First-principles data

At the rev-vdW-DF2 level, the reaction AlCpCl2* → AlCpCl* + Cl* on Al-terminated Al3Ta(110) shows an Al–Cl distance in the transition state, breaking bond of 5.52 Å, an imaginary frequency of the transition state (magnitude, rigid slab) of 37 1/cm, a Bader charge on the adsorbate in the transition state (net) of -1.30 e and a ΔZPE‡ (forward) of -0.02 eV.
At the rev-vdW-DF2 level, the elementary step AlCl3F* → AlCl2F* + Cl* at the Al/Rh-terminated (110) surface of RhAl shows an Al–Cl distance in the transition state, breaking bond of 2.35 Å, an imaginary frequency of the transition state (magnitude, rigid slab) of 54 1/cm, a Bader charge on the adsorbate in the transition state (net) of -0.80 e and a ΔZPE‡ (forward) of -0.02 eV.
According to rev-vdW-DF2, dissociation of adsorbed Al(CH3)BrCl into Al(CH3)Br* and Cl* on Al-terminated Al3Ti(110) has an Al–Cl distance in the transition state, breaking bond of 3.32 Å, an imaginary frequency of the transition state (magnitude, rigid slab) of 61 1/cm, a Bader charge on the adsorbate in the transition state (net) of -1.29 e and a ΔZPE‡ (forward) of -0.01 eV.
At the rev-vdW-DF2 level, the elementary step AlBr2Cl* → AlBr2* + Cl* at the Al/Sc-terminated (111) surface of Al3Sc shows an Al–Cl distance in the transition state, breaking bond of 2.88 Å, an imaginary frequency of the transition state (magnitude, rigid slab) of 36 1/cm, a Bader charge on the adsorbate in the transition state (net) of -1.25 e and a ΔZPE‡ (forward) of -0.01 eV.
According to rev-vdW-DF2, the surface reaction Al(CH3)2ClI* → Al(CH3)2I* + Cl* on the Al-terminated γ-TiAl(110) surface (remark: a lower path, on which other bonds change too, may exist; a reactant or product has no intact minimum; further bonds break past the saddle) has an Al–Cl distance in the transition state, breaking bond of 3.26 Å, an imaginary frequency of the transition state (magnitude, rigid slab) of 33 1/cm, a Bader charge on the adsorbate in the transition state (net) of -0.91 e and a ΔZPE‡ (forward) of -0.02 eV.
At the rev-vdW-DF2 level, the surface reaction AlCl(ads) + H(ads) → Al(ads) + HCl(ads) on Al/Ni-terminated NiAl(110) shows an Al–Cl distance in the transition state, breaking bond of 2.72 Å, a Cl-H separation at the saddle point for the nascent bond of 1.38 Å, an imaginary frequency of the transition state (magnitude, rigid slab) of 78 1/cm, a Bader charge on the adsorbate in the transition state (net) of 0.64 e and a ΔZPE‡ (forward) of -0.03 eV.
According to rev-vdW-DF2, the AlCl dissociation step on Al-terminated RuAl(100) (AlCl(a) → Al(a) + Cl(a)) has an Al–Cl distance in the transition state, breaking bond of 3.65 Å, an imaginary frequency of the transition state (magnitude, rigid slab) of 58 1/cm, a Bader charge on the adsorbate in the transition state (net) of -0.90 e and a ΔZPE‡ (forward) of -0.01 eV.
At the rev-vdW-DF2 level, AlH2Cl* → AlH2* + Cl* on the Al-terminated θ-CuAl2(001) surface shows an Al–Cl distance in the transition state, breaking bond of 3.02 Å, an imaginary frequency of the transition state (magnitude, rigid slab) of 14 1/cm, a Bader charge on the adsorbate in the transition state (net) of -1.08 e and a ΔZPE‡ (forward) of -0.04 eV.
At the rev-vdW-DF2 level, the elementary step AlH3Cl* → AlH3* + Cl* at the Al/Co-terminated (110) surface of CoAl shows an Al–Cl distance in the transition state, breaking bond of 2.61 Å, an imaginary frequency of the transition state (magnitude, rigid slab) of 85 1/cm, a Bader charge on the adsorbate in the transition state (net) of -0.25 e and a ΔZPE‡ (forward) of -0.02 eV.
At the rev-vdW-DF2 level, the elementary step Al(CH3)2Cl* → Al(CH3)2* + Cl* at the Al/Ir-terminated (110) surface of IrAl shows an Al–Cl distance in the transition state, breaking bond of 4.57 Å, an imaginary frequency of the transition state (magnitude, rigid slab) of 53 1/cm, a Bader charge on the adsorbate in the transition state (net) of 0.55 e and a ΔZPE‡ (forward) of -0.02 eV.
According to rev-vdW-DF2, the reaction AlCl* → Al* + Cl* on Rh(111) has an Al–Cl distance in the transition state, breaking bond of 2.71 Å, an imaginary frequency of the transition state (magnitude, rigid slab) of 74 1/cm, a Bader charge on the adsorbate in the transition state (net) of 0.76 e and a ΔZPE‡ (forward) of -0.02 eV.